Computed values

AgCuW₁₀ (space group Immm) was studied in DFT-r2SCAN, where its average distance between Cu and its 14 nearest neighbours equals 2.900 Å.

Nb4V2CuAu3 (space group Amm2) was studied in DFT-r2SCAN, where its average distance between Cu and its 14 nearest neighbours equals 2.956 Å.